Simulation summary

According to r²SCAN, Cu3Ga3S2O4 (#2) (remark: doubtful: it includes the strain energy of another functional's geometry) has an energy of mixing from CuGaO2 and CuGaS2 in the R-3m structure of 81.38 meV/atom.